Simulation summary

An O atom (bonded to 1 In, 1 Ga and 1 Zn; 2.57 Å from the defect) at an O vacancy holding two H (charge 0; as two H on metals; the missing O was bonded to 3 In and 1 Ga; nearest metals Ga at 1.9 Å, In at 2.3 Å, In at 2.4 Å, In at 2.8 Å and In at 3.6 Å) in low-density amorphous InGaZnO4 (5.53 g/cm³) was studied in r2SCAN (remark: such values missed their lab check; a learned potential made the glass; includes a lasting rearrangement of the glass), where its nuclear quadrupole coupling constant C_Q of ¹⁷O equals 4.88 MHz and its EFG asymmetry parameter η equals 0.26. An O atom (bonded to 3 In and 1 Zn at 2.03 to 2.32 Å) in In-Ga-Zn oxide (amorphous, 2:1:2 metal atomic ratio) (no defects, quench #1) was studied in r2SCAN with semicore states (remark: such values missed their lab check; a learned potential made the glass; the sign means little, as η is near 1), where its nuclear quadrupole coupling constant C_Q of ¹⁷O equals -1.83 MHz. Within r2SCAN with semicore states, an O atom (bonded to 4 In at 2.08 to 2.55 Å) in amorphous InGaO_x (In/Ga = 2/1) (no defects, quench #1) (remark: such values missed their lab check; a learned potential made the glass) is found to have a nuclear quadrupole coupling constant C_Q of ¹⁷O of -1.47 MHz. An O atom (bonded to 4 In; 3.16 Å from the defect) at interstitial H (charge -1; as H on metal; nearest metals In at 1.8 Å, In at 2.2 Å, Zn at 2.4 Å, In at 2.5 Å and In at 3.1 Å) in amorphous In-Ga-Zn oxide (In:Ga:Zn = 4:2:3) was studied in HSE06 on r2SCAN geometries (remark: such values missed their lab check; a learned potential made the glass; usually not the lowest form at this charge), where its nuclear quadrupole coupling constant C_Q of ¹⁷O equals 2.66 MHz.